DFT results

Q: What does r2SCAN+rVV10 give for a freestanding ZrO2 membrane with (101) faces and 5 cation layers, derived from the tetragonal P42/nmc polymorph (indexed on a 3.6 × 3.6 × 5.2 Å cell, in-plane lattice relaxed, with areas as cut, bare) (remark: not checked against measurements)?
A: The mean Bader charge of the cations in cation layer 1, counted inward from the surface and averaged over the two faces is 2.68 e, the mean Bader charge of the cations in cation layer 2, counted inward from the surface and averaged over the two faces is 2.70 e and the mean Bader charge of the cations in cation layer 3, counted inward from the surface and averaged over the two faces is 2.69 e.

Q: What does HISS give for a regular Si-O bond near the interface of nitrided SiO2 on 4H-SiC(11-20) (0.7 Å into the amorphous SiO2 from interface 1, total charge 0, reaction: Si-O + H2O → Si-OH + H-O) (remark: one path at one site in one model; may include a change elsewhere in the stack; not checked against measurements)?
A: The activation energy of the forward reaction is 1.48 eV, the activation energy of the reverse reaction is 0.33 eV and the reaction energy, ΔE is 1.14 eV.

Task: estimate the DFT-PBEsol result for the B step (close-packed, with a triangular microfacet) on the (111) surface of Ir (Fm-3m) (unreconstructed, one layer high, from the vicinal (331) surface with terraces 5.5 Å wide) (remark: the same calculation in r2SCAN+rVV10 missed its lab check).
Answer: step energy per repeat unit along the edge 686 meV and step energy per unit length 252.9 meV/Å

Q: What does LAK on r2SCAN geometries give for an O atom (bonded to 1 Ga and 2 Zn; 3.80 Å from the defect) at an O vacancy holding two H (charge +2; as one H on metal and a hydroxyl; the missing O was bonded to 2 In and 1 Ga; nearest metals Ga at 1.7 Å, In at 2.0 Å, In at 2.4 Å, Ga at 3.3 Å and Zn at 3.8 Å) in amorphous InGaZnO4 of low density (4.75 g/cm³) (remark: such values missed their lab check; a learned potential made the glass; the sign means little, as η is near 1)?
A: The ¹⁷O quadrupole coupling constant (C_Q) is -3.68 MHz.

Task: estimate the PBE0-D3(BJ)//ωB97X-D3(BJ) result for the gas-phase ion-pair formation e⁻ + BCl2(NEt2) → BCl2⁻ + NEt2⁺ (rearranged) + e⁻ (remark: not checked against measurements).
Answer: thermodynamic threshold (T = 0 K) 9.17 eV

Q: What does r2SCAN+rVV10 with PBEsol's Born charges and ε∞ give for TiO2 (rutile) ((100) film strained 50% of the way to the lattice of RuO2, space group Pnn2, the ideal rutile cell's axes, single domain at 0 K and fixed strain) (remark: this method missed its lab check; functionals disagree on how polar it is; the cell is polar, so this may be a frozen ferroelectric's response; undoped rutile TiO2 comes out much too soft)?
A: The average static dielectric constant is 314, the static k value in the film thickness direction is 287, the static k-value in the a direction is 287, the zero-frequency dielectric constant for E ∥ b is 257 and the static permittivity εc is 398.

Q: What does DFT-PBEsol give for HfO2:Ba (3.12 cat%) in the monoclinic P21/c phase with compensating V_O on 1.56% of sites (clamped to the polar phase's (111) plane at -2% biaxial strain, in its own lowest orientation, one quasi-random Hf31BaO63 cell) (remark: not checked against measurements; the monoclinic phase is strongly distorted)?
A: The calculated band gap Eg (counting any defect levels) is 4.13 eV.

Q: What does DFT-r2SCAN give for an In atom (with a share of the trapped electrons; neighbours O at 2.14, 2.18, 2.32, 2.33 and 2.36 Å; nearest metal Ga at 2.64 Å; 5.54 Å from the defect) at an O vacancy holding one H (charge -1; as H on metal; the missing O was bonded to 2 In and 1 Ga; nearest metals In at 1.8 Å, In at 2.2 Å, Ga at 2.9 Å, Ga at 3.2 Å and Ga at 3.2 Å) in amorphous ternary oxide containing indium and gallium in a mole ratio of 2 to 1 (remark: such values missed their lab check, which had only other elements; a learned potential made the glass; it may ionize in a larger cell; metals trap two of the electrons, and in HSE06 such forms are almost never as stable as charge +1)?
A: The ¹¹⁵In quadrupole coupling C_Q (eQV_zz/h) is -314 MHz and the ηQ is 0.35.

Task: estimate the ωB97M-V//ωB97X-D3(BJ) result for the gas-phase EI fragmentation pathway HfOBr2 + e⁻ → HfBr2 + O⁺ + 2e⁻ (remark: not checked against measurements; spin-contaminated).
Answer: thermodynamic threshold (T = 0 K) 20.95 eV

Task: estimate the scalar-relativistic CCSD(T) result for the Mn–Ir pair (neutral atoms, isolated) (lowest electronic state found, head-on collision, by centre-of-mass energy) (remark: not checked against measurements; lacks spin-orbit coupling, which matters here).
Answer: internuclear separation at closest approach for E = 10 eV 1.494 Å, internuclear separation at closest approach for E = 30 eV 1.294 Å and internuclear separation at closest approach for E = 100 eV 1.066 Å

Q: What does r2SCAN ΔSCF on r2SCAN+rVV10 geometries give for a Xe atom (no bond to the surface) of reacted XeF2 (split into Xe (with no bond to the surface) and 2 × F (on Si)) on Si(100)-(2×1) slab with one OH at the same end of every dimer in a row and one H at the opposite end (coverage 0.85 per nm²) (remark: not checked against measurements; other products may be lower)?
A: The Xe 3d5/2 CLS relative to Xe coordinated to 2 F in an isolated XeF2 molecule is -4.75 eV, the initial-state component of the Xe 3d5/2 binding energy shift with respect to Xe coordinated by 2 F atoms in gaseous XeF2 is -3.66 eV and the final-state relaxation contribution to the Xe 3d5/2 chemical shift from xenon bonded to 2 fluorine atoms in the free XeF2 molecule is -1.09 eV.

Q: What does r2SCAN-D4//ωB97X-D3(BJ) give for dissociative electron attachment to gas-phase GaH2Cl yielding H⁻ and GaHCl (remark: not checked against measurements)?
A: The thermodynamic threshold (T = 0 K) is 2.52 eV.